Crystal; Functional; Remark; Electron barrier [eV]; Hole barrier [eV]
ReB2 on α-Ga2O3(0001); r²SCAN with HSE06 band edges; this method failed its lab check; 1.05; 3.57
Cu (111) (Fm-3m) on a CdAs2 (100) (I4122) substrate; r²SCAN+rVV10 with HSE06 band edges; this method failed a lab check: a barrier's change between two metals on one substrate; 0.19; 0.71